[GGA-PBEsol] IrCoAl2 (space group P4/mmm, #123), (110) facet, thickness t = 10.3 Å: density of states within about 0.2 eV of the Fermi energy = 0.469 states/eV per atom, maximum spin magnetic moment on a single atom = 0.000 Bohr magnetons